Within r²SCAN+rVV10, a 5-atom Zn cluster on monolayer MoS2 (lowest flat-lying form) is found to have a minimum Zn-Zn interatomic distance in the cluster of 2.54 Å, a minimum distance to surface S atoms of 2.84 Å, an overall charge state of the cluster from Bader charge analysis of 0.69 e, a total Hirshfeld spin moment of the cluster of 0.0 Bohr magnetons and an adhesion energy relative to the free cluster frozen in its supported geometry (positive = bound) of 1.80 eV. Zn ad-cluster of 6 atoms on Ir(111) (lowest-energy 3D or upright configuration) was studied in r²SCAN+rVV10, where its minimum Zn-Zn interatomic distance in the cluster equals 2.45 Å, its minimum distance to surface Ir atoms equals 2.51 Å, its overall charge state of the cluster from Bader charge analysis equals 1.70 e, its total Hirshfeld spin moment of the cluster equals 0.0 Bohr magnetons and its adhesion energy relative to the free cluster frozen in its supported geometry (positive = bound) equals 11.48 eV. a supported Zn_6 cluster on a single layer of MoTe₂ (lowest-energy structure lying parallel to the surface) was studied in r²SCAN+rVV10, where its minimum Zn-Zn interatomic distance in the cluster equals 2.45 Å, its minimum distance to surface Te atoms equals 3.03 Å, its overall charge state of the cluster from Bader charge analysis equals 0.40 e, its total Hirshfeld spin moment of the cluster equals 0.0 Bohr magnetons and its adhesion energy relative to the free cluster frozen in its supported geometry (positive = bound) equals 2.13 eV. Within r²SCAN+rVV10, Zn ad-cluster of 2 atoms on Mo(110) (lowest-energy 3D or upright configuration) is found to have a minimum Zn-Zn interatomic distance in the cluster of 2.46 Å, a minimum distance to surface Mo atoms of 2.58 Å, an overall charge state of the cluster from Bader charge analysis of -0.01 e, a total Hirshfeld spin moment of the cluster of 0.0 Bohr magnetons and an adhesion energy relative to the free cluster frozen in its supported geometry (positive = bound) of 2.62 eV. Zn 5-atom cluster supported on TiN(111) with a complete F layer occupying the next layer of N sites (lowest-energy structure lying parallel to the surface) was studied in r²SCAN+rVV10 (remark: an idealized termination), where its minimum Zn-Zn interatomic distance in the cluster equals 2.67 Å, its minimum distance to surface F atoms equals 3.14 Å, its overall charge state of the cluster from Bader charge analysis equals 0.16 e, its total Hirshfeld spin moment of the cluster equals 0.0 Bohr magnetons and its adhesion energy relative to the free cluster frozen in its supported geometry (positive = bound) equals 0.71 eV.